crystal	system	theory	remark	result
a free-standing (011) film of 6 cation layers cut from polar orthorhombic (Pca21) Hf0.5Zr0.5O2	polar axis c, Hf and Zr in alternate planes, 1×2 cell, with 1 × (O²⁻ added on the positive face and O²⁻ taken off on the negative face) per 75 Å² cell	one-shot HSE06 on r²SCAN+rVV10 orbitals and geometries	not checked against measurements; the k-mesh can miss a band edge	electron affinity χ of the positively poled surface, referenced to the bulk conduction band minimum 1.38 eV; χ (bulk CBM, P⁻ surface) 1.09 eV
vacuum-separated HfO2 (101) slab containing 5 cation planes and constructed from the tetragonal structure (space group P42/nmc)	indices based on a 3.6 × 3.6 × 5.2 Å unit cell, F substituted for 2 O per 45 Å² on each face, 2 F per O removed	r²SCAN+rVV10	not checked against measurements; it may have no barrier to the lower form; only metastable; the k-mesh can miss a band edge	average bulk-based EA of the two surfaces 4.04 eV
freestanding rutile-type TiO2 (P42/mnm) nanosheet with (100) faces and a thickness of 2 cation layers	pristine surface	one-shot HSE06 on r²SCAN+rVV10 orbitals and geometries	not checked against measurements; the film left that phase as it relaxed, and what it became depends on the search; one-shot gaps come out too wide in this compound; the k-mesh can miss a band edge	E_vac − E_CBM averaged over both faces 4.24 eV; calculated energy band gap (counting any surface states) 5.5 eV
vacuum-separated ZrO2 (110) slab containing 4 cation planes and constructed from the non-centrosymmetric orthorhombic structure (space group Pca2_1)	polar axis [001], no adsorbates	r²SCAN+rVV10	not checked against measurements; the k-mesh can miss a band edge	average bulk-based EA of the two surfaces 1.75 eV
free-standing wurtzite (P6_3mc) GaN(11-20) slab with 16 cation layers	pristine surface	one-shot HSE06 on r²SCAN+rVV10 orbitals and geometries	not checked against measurements; the k-mesh can miss a band edge	average bulk-based EA of the two surfaces 3.49 eV
free-standing α-Al2O3(01-12) thin film (corundum, R-3c, 8 cation layers)	orientation given for a 4.8 × 4.8 × 13.0 Å bulk cell, each surface carrying 1 adsorbed HF per 24 Å²	r²SCAN+rVV10	not checked against measurements; sensitive to the arrangement of H; the k-mesh can miss a band edge	average bulk-based EA of the two surfaces 1.51 eV
(100) slab in vacuum with 8 cation layers cleaved from bulk rock-salt MgO (space group Fm-3m)	2×2 cell, with 1 × (O replaced by 2 Cl) on each face per 35 Å² cell	r²SCAN+rVV10	not checked against measurements; the k-mesh can miss a band edge	average bulk-based EA of the two surfaces 2.87 eV
freestanding rutile-type GeO2 (P42/mnm) nanosheet with (001) faces and a thickness of 6 cation layers	pristine surface	r²SCAN+rVV10	not checked against measurements; the k-mesh can miss a band edge	average bulk-based EA of the two surfaces 4.86 eV